First-principles data

With RPBE on r2SCAN geometries, we obtain for substitutional Ru in Re (rhenium) (P6<sub>3</sub>/mmc) (remark: not checked against measurements) an E<sub>sol</sub>(Ru) vs. bulk Ru of -0.20 eV.

Calculations on one He atom in a-Zr<sub>2</sub>Al<sub>2</sub>O<sub>7</sub> (most favorable site in one cell, center to nearest glass atom 2.19 Å before insertion, shortest contact after insertion 2.30 Å for He–O) with PBE0-D3(BJ) on r2SCAN+rVV10 geometries (remark: not checked against measurements; a learned potential made the glass) yield a solution energy (relative to the free gas, negative if bound) of 0.47 eV.

Calculations on F at an interstitial site in AlTiN<sub>2</sub> (I4<sub>1</sub>/amd) (most stable site, F takes a site of N and pushes that atom out, F next to 2 Al and 3 Ti and 1 N, host N displaced off the lattice sites, F taken from HF with release of H2) with RPBE on rescaled r2SCAN geometries (remark: not checked against measurements) yield a solution energy E<sub>sol</sub> excluding zero-point energy of 4.65 eV and a dissolution energy with r2SCAN zero-point correction of 4.60 eV.

With RPBE on rescaled r2SCAN geometries, we obtain for the V_Al–H complex in PtAl<sub>2</sub> (platinum dialuminide) (Fm-3m) (H adjacent to 1 Pt and 1 Al, including the cost of creating the Al vacancy, relative to gas-phase H<sub>2</sub> and pure aluminum) (remark: not checked against measurements) a solution energy E<sub>sol</sub> excluding zero-point energy of 2.32 eV and a dissolution energy with r2SCAN zero-point correction of 2.34 eV.

With r2SCAN+rVV10, we obtain for one Xe atom in hydrogenated amorphous carbon with 36 atomic percent hydrogen (simulated as C<sub>96</sub>H<sub>54</sub>) (most favorable site in one cell, center to nearest glass atom 2.62 Å before insertion, shortest contact after insertion 2.72 Å for Xe–H) (remark: not checked against measurements; the glass is a bond-switching model) a solution energy (relative to the free gas, negative if bound) of -0.22 eV and a zero-point correction to the dissolution energy of 0.01 eV.

Calculations on Co at an interstitial site in NbC (niobium carbide) (Fm-3m) with RPBE on r2SCAN geometries (remark: not checked against measurements; the ideal crystal is unstable in this method) yield an E<sub>sol</sub>(Co) vs. bulk Co of 3.72 eV.

Calculations on substitutional Ru on the C site in ZrC (zirconium carbide) (Fm-3m) with DFT-r2SCAN (remark: not checked against measurements) yield a dissolution energy of Ru with bulk Ru and diamond as reference states of 6.35 eV.

With PBE0-D3(BJ) on r2SCAN+rVV10 geometries, we obtain for one Kr atom in borophosphosilicate glass with a 3:2:14 molar ratio of boron to phosphorus to silicon (model composition Si<sub>28</sub>B<sub>6</sub>P<sub>4</sub>O<sub>75</sub>) (most favorable site in one cell, center to nearest glass atom 2.98 Å before insertion, shortest contact after insertion 3.12 Å for Kr–O) (remark: not checked against measurements; the glass is a bond-switching model) a solution energy (relative to the free gas, negative if bound) of -0.19 eV.

With DFT-r2SCAN, we obtain for interstitial W in amorphous TaB<sub>2</sub> (seeded in the largest open-volume sites and relaxed, site-averaged) (remark: not checked against measurements; a learned potential made the glass; the glass settled further at some sites) an insertion energy relative to bulk W of 0.63 eV.

With r2SCAN on r2SCAN+rVV10 geometries, we obtain for one HF molecule in densified non-crystalline SiO<sub>2</sub> (most favorable site in one cell, center to nearest glass atom 2.53 Å before insertion, shortest contact after insertion 1.63 Å for H–O) (remark: not checked against measurements; the glass is a bond-switching model) a solution energy (relative to the free gas, negative if bound) of -0.30 eV.

With PBEsol on rescaled r2SCAN geometries, we obtain for the V_Mo–O complex in AlMo<sub>3</sub> (Pm-3n) (O coordinated by 1 Al and 3 Mo, vacancy formation energy included, O from H<sub>2</sub>O releasing H<sub>2</sub>, removed Mo referenced to elemental Mo) (remark: not checked against measurements) a solution energy E<sub>sol</sub> excluding zero-point energy of 3.74 eV and a dissolution energy with r2SCAN zero-point correction of 3.51 eV.

With PBEsol on r2SCAN geometries, we obtain for an extra Rh atom in amorphous Al2O3 (charge +1, Fermi level at mid-gap, mean over cells' lowest sites) (remark: not checked against measurements; a learned potential made the glass; this method may prefer other sites) an insertion energy relative to bulk Rh of 3.03 eV and a solution energy relative to an isolated Rh atom of -3.64 eV.

With HSE06 on r2SCAN geometries, we obtain for Ru interstitial in a-SiBCN with 8% H (in charge state +4, E<sub>F</sub> = (E<sub>VBM</sub> + E<sub>CBM</sub>)/2, averaged over the most favourable site per cell) (remark: not checked against measurements; the glass is a bond-switching model; the guest binds to a flaw of the glass in some cells; the glass settled further in some cells; charge or spin leaves the guest in some cells; this method may prefer other sites) a solution energy relative to an isolated Ru atom of 0.01 eV.

With r2SCAN+rVV10 on r2SCAN geometries, we obtain for interstitial In in amorphous Si<sub>2</sub>N<sub>2</sub>O (charge state 0, averaged over the lowest-energy site in each cell) (remark: not checked against measurements; a learned potential made the glass; charge or spin leaves the guest in some cells; the guest binds to a flaw of the glass in some cells) an insertion energy relative to bulk In of 1.57 eV and a solution energy relative to an isolated In atom of -1.08 eV.

With RPBE on r2SCAN geometries, we obtain for substitutional Hf on the Ti site in TiAl<sub>3</sub> (titanium trialuminide) (I4/mmm) (element-rich limits at μ<sub>i</sub> = μ<sub>i</sub>(pure element) or where a vacancy formation energy reaches zero, other compounds neglected) (remark: not checked against measurements) a dissolution energy of Hf from bulk Hf (Ti-rich) of 0.14 eV and a dissolution energy of Hf from bulk Hf (Al-rich) of -1.42 eV.

With DFT-r2SCAN, we obtain for Ar trapped at a vacancy of Cu in CuAl2 (I4/mcm) (Ar next to 11 Al and 3 Cu, one Al atom moved from its own site to a site of Cu, including the vacancy's formation, Ar taken from Ar gas, removed Cu referred to the pure element) (remark: not checked against measurements) a solution energy E<sub>sol</sub> excluding zero-point energy of 5.66 eV and a solution energy E<sub>sol</sub> including zero-point energy of 5.70 eV.

Calculations on an extra Co atom in organosilicate glass (SiCOH) with two methyl groups to three Si (charge 0, mean over cells' lowest sites) with DD-PBE0 on r2SCAN geometries (remark: not checked against measurements; the glass is a bond-switching model) yield a solution energy relative to an isolated Co atom of -0.44 eV.

With DFT-r2SCAN, we obtain for an extra Ca atom in hydrogenated amorphous carbon (a-C:H) with 36% H (charge 0, mean over cells' lowest sites) (remark: not checked against measurements; the glass is a bond-switching model; the glass settled further in some cells; charge or spin leaves the guest in some cells; an electronic state is unsure) an insertion energy relative to bulk Ca of 0.59 eV and a solution energy relative to an isolated Ca atom of -1.51 eV.

With RPBE on r2SCAN geometries, we obtain for substitutional Ni on the C site in Ta<sub>2</sub>C (tantalum hemicarbide) (P-3m1) (element-rich limits at μ<sub>i</sub> = μ<sub>i</sub>(pure element) or where a vacancy formation energy reaches zero, other compounds neglected) (remark: not checked against measurements) a dissolution energy of Ni from bulk Ni (Ta-rich) of 3.26 eV and a dissolution energy of Ni from bulk Ni (C-rich) of 5.25 eV.

With DFT-r2SCAN, we obtain for substitutional Cr on the Al site in Al<sub>3</sub>Sc (scandium trialuminide) (Pm-3m) (element-rich limits at μ<sub>i</sub> = μ<sub>i</sub>(pure element) or where a vacancy formation energy reaches zero, other compounds neglected) (remark: not checked against measurements) a dissolution energy of Cr from bulk Cr (Al-rich) of 0.70 eV and a dissolution energy of Cr from bulk Cr (Sc-rich) of 0.04 eV.

Calculations on Al on N's site in TaN (P-6m2) with PBEsol on r2SCAN geometries (remark: not checked against measurements; may not be converged with the cell's size) yield an Al impurity formation energy, referenced to bulk Al and N<sub>2</sub> of 9.71 eV.

With DFT-r2SCAN, we obtain for substitutional Co on the Nb site in NbN (niobium nitride) (P-6m2) (remark: not checked against measurements) a defect formation energy of dissolved Co, chemical potentials fixed by bulk Co and bulk Nb of 3.56 eV.

With DD-PBE0 on r2SCAN geometries, we obtain for interstitial Rh in amorphous SiO<sub>2</sub> (in charge state +1, E<sub>F</sub> = (E<sub>VBM</sub> + E<sub>CBM</sub>)/2, averaged over the most favourable site per cell) (remark: not checked against measurements; a learned potential made the glass) a solution energy relative to an isolated Rh atom of -2.07 eV.

With optB86b-vdW on r2SCAN geometries, we obtain for substitutional Zn on the Ni site in NiAl (nickel monoaluminide) (Pm-3m) (remark: not checked against measurements) a defect formation energy of dissolved Zn, chemical potentials fixed by bulk Zn and bulk Ni of 1.45 eV.